Calculations on Co on Ti's site in anatase TiO2 (space group I41/amd) (net spin 3 μB at charge +2 and 2 μB at charge +1, in a metastable form at charge +1) with DD-r2SCAN (remark: the same atoms are lower as another defect; the spin is unsure; such values missed their lab check) yield a photoluminescence linewidth at 0 K for recombination of a conduction-band electron with the defect in charge state +2 of 0.53 eV.